| Crystal | Method | Remark | Result |
|---|---|---|---|
| the reaction SiCl(CH3)3* → Si(CH3)3* + Cl* on W(110) | harmonic transition-state theory on r2SCAN+rVV10//rev-vdW-DF2 | the same calculation in rev-vdW-DF2 missed its lab check on barriers | 200 °C forward rate constant, log10(k/s⁻¹) 7.6; 300 °C forward rate constant, log10(k/s⁻¹) 8.4; 400 °C forward rate constant, log10(k/s⁻¹) 9.0; lg(k_rev/s⁻¹) at 300 °C, site-normalised, unit coverages -5.9; log10 of the probability of reaction per surface impingement from the gas at 300 °C -0.9 |
| reaction of adsorbed MoI with adsorbed H to give adsorbed Mo and adsorbed HI on the Si-terminated (110) surface of Mo3Si | harmonic transition-state theory on rev-vdW-DF2 | this method missed its lab check on barriers; probably too high; no saddle, and the path may rise further | lg(k_f/s⁻¹) at 200 °C, site-normalised, unit coverages -5.2; lg(k_f/s⁻¹) at 300 °C, site-normalised, unit coverages -1.7; lg(k_f/s⁻¹) at 400 °C, site-normalised, unit coverages 0.8; lg(k_rev/s⁻¹) at 300 °C, site-normalised, unit coverages 12.4 |
| the reaction CH2C* + O* → CHC* + OH* on Mo(111) | harmonic transition-state theory on optB88-vdW//rev-vdW-DF2 | the same calculation in rev-vdW-DF2 missed its lab check on barriers | lg(k_f/s⁻¹) at 200 °C, site-normalised, unit coverages 3.4; lg(k_f/s⁻¹) at 300 °C, site-normalised, unit coverages 5.0; lg(k_f/s⁻¹) at 400 °C, site-normalised, unit coverages 6.2; lg(k_rev/s⁻¹) at 300 °C, site-normalised, unit coverages 4.8 |
| the reaction TaNBr2* → TaBr2* + N* on N-terminated ε-TaN(10-11) | harmonic transition-state theory on RPBE//rev-vdW-DF2 | the saddle has no imaginary mode on a rigid slab | 200 °C forward rate constant, log10(k/s⁻¹) -4.1; 300 °C forward rate constant, log10(k/s⁻¹) -1.1; 400 °C forward rate constant, log10(k/s⁻¹) 1.1; lg(k_rev/s⁻¹) at 300 °C, site-normalised, unit coverages 8.5 |